{"formula": "VTaO5", "sg": "Pmc2_1", "case": "cell parameters taken from TaNbO5", "xc": "WC", "calculated bandgap [eV]": 1.4}
{"formula": "C4H8N2O2Se", "sg": "P-1", "case": "uniaxial strain ε = +1.5% along [010]", "xc": "r2SCAN+D3(BJ)", "calculated bandgap [eV]": 2.6}
{"formula": "Rb2SiSb2", "sg": "Ibam", "case": "-0.5% (010) biaxial strain", "xc": "LDA", "calculated bandgap [eV]": 0.5}
{"formula": "Hf2Nb2WC5", "sg": "R3m", "xc": "PBEsol+DMFT", "calculated bandgap [eV]": 0.0}